First-principles data

Q³ α-cristobalite SiO2(101) surface (4.9 SiOH nm⁻²), band of the O-H stretch of weakly hydrogen-bonded OH bonded to Si (the lower in wavenumber of 2 such; one mode per cell) at the reacting site after the step O-SiMe3* + AlMe3 → O-AlMe2* + SiMe4 (earlier: SiMe3(NMe2) binds at O-H and loses NMe2 as HNMe2), in-plane cell area of 1.6 nm²; r2SCAN+rVV10 (remark: such values missed their lab check in r2SCAN+rVV10; the product may have lower forms); harmonic vibrational wavenumber ν̃ 3724 cm^-1; harmonic wavenumber with deuterium substituted for hydrogen 2713 cm^-1